Calculated properties

Within r2SCAN meta-GGA, orthorhombic GdCrO$_3$ (remark: the magnetic order is undecided) is found to have a magnetization M of 0.0 μ_B/atom.
MnP-type PdGe (space group Pnma) (gap: HSE06) was studied in Meep, on r2SCAN, where its mask's best-focus shift between two pitches equals 9.3 nm and its contrast for dense lines and spaces on the mask equals 93.5 %.
Within r2SCAN+U+rVV10, Ni$_2$Mn$_3$O$_8$ (space group C2/m) is found to have a 4-phonon to total scattering rate ratio τ$_{4ph}$⁻¹/τ$_{tot}$⁻¹ for heat-carrying modes (phonon BTE, r2SCAN+U, 300 K) of 3.0 % and a mean free path at which the normalized cumulative κ$_{ph}$ reaches 0.5 at 300 K in r²SCAN+U BTE calculations of 120.6 nm.
Within phonons at Γ and the response to a field (r2SCAN), CdGaSbS (space group R3m) (temperature: 300, bands: hse06, carriers: electrons, doping: 18) is found to have a total (electronic + ionic) dielectric constant passed to AMSET of 12.5 and an effective polar-optical-phonon (POP) energy of 30 meV.
La2Pt8As (space group P4/mmm) was studied in r2SCAN meta-GGA, where its magnetization M equals 0.0 μ_B/atom.
Within r2SCAN meta-GGA, Nb4Fe2N (space group Fd-3m) is found to have an atomic volume of 14 Å³/atom.
A (21-31)-oriented surface of β-Nb$_2$N (space group P-31m) was studied in r2SCAN meta-GGA, where its surface energy γ equals 2.7 J m⁻².
Within r2SCAN+rVV10, with independent particles, Cu2HgSnTe2Se2 (space group C2, No. 5) is found to have an imaginary part of the film's refractive index at 365 nm of 1.60 and a n (film, λ = 365 nm) of 3.08.
Within r2SCAN meta-GGA, KSrBAs$_2$O$_8$ (space group Cc) is found to have a ρ$_{calc}$ of 3.54 g cm⁻³, an energy above the lowest-energy combination of other phases of 5 meV/atom and an E$_{coh}$ per atom of 4.99 eV per atom.
Within BSE on r2SCAN, Sr$_5$Ti$_2$N$_6$ (space group C2/c) is found to have a X-ray linear dichroism (XLD) at the nitrogen K edge of 1.37 Mb and an energy of the first N K-edge peak below the conduction band minimum (BSE) of -1.2 eV.
InP$_3$O$_9$ (space group Cc) was studied in r2SCAN meta-GGA, where its hydrostatic charge constant (d$_h$) equals 3.59 pC/N, its highest piezoelectric charge constant in shear equals 6.7 pC/N and its max. thickness-shear k² equals 2.7 %.
Within isotropic Eliashberg theory in r2SCAN, MoB$_3$ (space group R-3m) is found to have an isotropic Migdal–Eliashberg critical temperature of 0.0 K.